Simulation summary

RbLaMn4As4 (C2/m), +4.5% shear strain between [010] and [001] by PBE → maximum atom-resolved spin moment 3.442 Bohr magnetons, strain energy Es 4.570 meV atom⁻¹, shear stress 1.520 GPa
KLaZr2Se6 (No. 123), at p = 1.5 GPa by PBEsol → unit cell dimension a 5.126 angstrom, cell parameter along the c axis 10.25 angstrom, volumetric mass density 5.143 g/cm³, mean NN distance 2.760 angstrom, shortest center-to-vertex distance in the K coordination polyhedron 3.624 angstrom, maximum first-shell K–neighbour separation r_max 3.906 angstrom